DFT results

We ran r²SCAN+rVV10 on the reaction HfCl4 → HfCl3* + Cl* at a full inhibitor layer of ethanol (bound by EtOH + OH* → C2H5O* + H2O; 5.9 per nm²), less one molecule per cell, on a-HfO₂ with a surface OH coverage of 6.7 per nm² (surface cell area 1.19 nm²) (remark: one patch of a glass that a learned potential made) and found that its reacting Hf-O distance at the transition state (shorter of two) is 2.14 Å, its reacting Hf-O distance at the transition state (longer of two) is 2.22 Å, its reacting Cl-Hf distance at the transition state (shorter of two) is 2.56 Å and its reacting Cl-Hf distance at the transition state (longer of two) is 3.15 Å.